Compound, Space group, Case, Method, Work function φ [eV]
HfCuZn, P-6m2, "(11-20) surface plane, 10.7 Å thick film", r2SCAN, 4.47